Simulation summary

Within PBEsol, tetragonal PdPb2 (I4/mcm, tetragonal) is found to have a DOS within ~0.2 eV of EF of 0.484 states/eV per atom.